We ran ωB97M-V/SMD//B3LYP-D4 on GeH(OH)2–SiH3 in an aqueous environment (starting structure, before any attack on the bond at the dash) and found that its Ge-Si Wiberg bond order (bond to the leaving group) is 0.96, its q_IAO(central Ge) is 1.02 e, its IAO charge on the leaving Si is 0.44 e, its E_HOMO is -10.414 eV and its LUMO eigenvalue (state may have diffuse character) is 0.973 eV. When the second transition state in the aqueous oxidation of the Ge-Si bond of Ge(SiH3)(OH)2-SiH3 (a cluster model of SiGe) by H2O2 (2 further explicit waters, etchant at 1 mol/L, multistep oxidation; at this point: H transfer) is calculated with ωB97M-V/SMD//B3LYP-D4, the Ge-Si Wiberg bond order (bond to the leaving group) is 0.85, the q_IAO(central Ge) is 0.77 e and the IAO charge on the leaving Si is 0.60 e. We ran ωB97M-V/SMD//B3LYP-D4 on the third transition state in the aqueous oxidation of the Ge-Si bond of Ge(SiH3)(OH)2-SiH3 (a cluster model of SiGe) by H2O2 with HF (3 further explicit waters, etchant at 1 mol/L, its parts already together, multistep oxidation; at this point: Ge-Si breaks and H transfer) and found that its Ge-Si Wiberg bond order (bond to the leaving group) is 0.62, its q_IAO(central Ge) is 0.65 e and its IAO charge on the leaving Si is 0.81 e. We ran ωB97M-V/SMD//B3LYP-D4 on the first transition state in the aqueous oxidation of the Ge-Si bond of Ge(GeH3)2(OH)-SiH3 (a cluster model of SiGe) by peracetic acid (3 further explicit waters, etchant at 1 mol/L, multistep oxidation; at this point: Si-O forms) (remark: the vibrations don't confirm a saddle) and found that its Ge-Si Wiberg bond order (bond to the leaving group) is 0.95, its q_IAO(central Ge) is 0.35 e and its IAO charge on the leaving Si is 0.50 e. When the first intermediate in the aqueous oxidation of the Ge-Si bond of Ge(SiH3)3-SiH3 (a cluster model of SiGe) by HO2⁻ (3 further explicit waters, etchant at 1 mol/L, multistep oxidation; at this point: with the bond whole) is calculated with ωB97M-V/SMD//B3LYP-D4, the Ge-Si Wiberg bond order (bond to the leaving group) is 0.40, the q_IAO(central Ge) is -0.47 e and the IAO charge on the leaving Si is 0.85 e. When Ge(OH)2F–SiH3 in an aqueous environment (starting structure, before any attack on the bond at the dash) is calculated with ωB97M-V/SMD//B3LYP-D4, the Ge-Si Wiberg bond order (bond to the leaving group) is 0.90, the q_IAO(central Ge) is 1.39 e, the IAO charge on the leaving Si is 0.44 e, the E_HOMO is -10.649 eV and the LUMO eigenvalue (state may have diffuse character) is 0.698 eV. When the first transition state in the aqueous oxidation of the Ge-Si bond of Ge(OH)3-SiH3 (a cluster model of SiGe) by H2O2 (3 further explicit waters, etchant at 1 mol/L, multistep oxidation; at this point: Si-O forms and 2 H transfers) is calculated with ωB97M-V/SMD//B3LYP-D4, the Ge-Si Wiberg bond order (bond to the leaving group) is 0.85, the q_IAO(central Ge) is 1.27 e and the IAO charge on the leaving Si is 0.55 e. We ran ωB97M-V/SMD//B3LYP-D4 on the second intermediate in the aqueous oxidation of the Ge-Si bond of Ge(SiH3)(OH)2-SiH3 (a cluster model of SiGe) by H2O2 (2 further explicit waters, etchant at 1 mol/L, multistep oxidation; at this point: with the bond whole) and found that its Ge-Si Wiberg bond order (bond to the leaving group) is 0.42, its q_IAO(central Ge) is 0.59 e and its IAO charge on the leaving Si is 0.83 e.